According to HSE06 hybrid DFT, Y2Pt6Si (R-3m) (remark: doubtful: it includes the strain energy of another functional's geometry) has a heat of formation of -1.27 eV/atom.

According to OFR2, LaScTiRuO6 (R3, No. 146) (remark: doubtful: it includes the strain energy of another functional's geometry) has a heat of formation of -2.82 eV/atom.

At the DFT-LDA level, Ti8Cd2CuAg (Pmm2) (remark: doubtful: it includes the strain energy of another functional's geometry) shows a heat of formation of -0.06 eV/atom.

At the BEEF-vdW level, Cu7PtAu (Imm2, No. 44) (remark: doubtful: it includes the strain energy of another functional's geometry) shows a heat of formation of -0.03 eV/atom.